DFT (r2SCAN) predicts that Rh5Al6 [Immm] has an atomic volume of 14.1 A^3/atom.